Computed values

Ca5Sb2P (Pnma, No. 62) / r2SCAN+rVV10 / electron m* (∥ a) 0.90 m_0 / effective mass of electrons along the crystallographic b axis 0.93 m_0 / effective electron mass in the c direction 1.2 m_0
BiMnO3 (Pnma, No. 62) / r2SCAN+U / effective mass of electrons along the crystallographic b axis 0.55 m_0 / electron m* (∥ a) 3.8 m_0 / effective electron mass in the c direction 5.1 m_0
Cs3BiF7 (Cm) / DFT (r2SCAN) / electron m* (∥ a) 4.2 m_0 / effective mass of electrons along the crystallographic b axis 16 m_0
Cs6Cl5 (C2/m, No. 12) / r2SCAN+rVV10 / electron m* (∥ a) 1.1 m_0 / effective electron mass along c* 2.1 m_0 / effective mass of electrons along the crystallographic b axis 2.6 m_0
Y2CoFeO6 (C2/m, No. 12) / r2SCAN+U / effective electron mass at 6° to the a* axis 0.71 m_0 / effective mass of electrons along the crystallographic b axis 1.8 m_0 / effective electron mass at 6° to the c direction 2.0 m_0
Ba2YbTaO6 (R-3) / DFT (r2SCAN) / ab-plane effective electron mass 14 m_0 / effective electron mass in the c direction 11 m_0
PdPt2F9 (C2, No. 5) / DFT (r2SCAN) / electron effective mass at 6° from [101] 0.75 m_0 / electron effective mass at 4° from [10−1] 4.5 m_0 / effective mass of electrons along the crystallographic b axis 6.6 m_0
SrFe(CO3)2 (P-1, No. 2) / r2SCAN+U / electron effective mass at 7° from the b axis 2.3 m_0 / effective electron mass at 9° to the a* axis 3.7 m_0 / effective electron mass at 10° to the c direction 4.7 m_0